* MgCdZn2O4 (space group I-4m2), (100) surface, 6.6 Å film: DFT (PBEsol) surface energy 0.7 J/m²
* monoclinic CoPd2PtNi8B4 (space group No. 8): SevenNet-l3i5 (machine-learned potential) volume 10 Å³ per atom